With r2SCAN+rVV10, we obtain for Fe (100) [Im-3m] covered by CaZrO3 (010) [Pnma] (remark: it rests on a soft mode; an idealized interface; this method failed its lab check) an inverse interface capacitance with relaxed ions of 0.1 m²/F and an added equivalent oxide thickness with relaxed ions of 0.0 Å. Calculations on W (110) [Im-3m] covered by CaZrO3 (100) [Pnma] with r2SCAN+rVV10 (remark: an idealized interface; this method failed its lab check) yield an inverse interface capacitance with relaxed ions of -0.8 m²/F and an added equivalent oxide thickness with relaxed ions of -0.3 Å.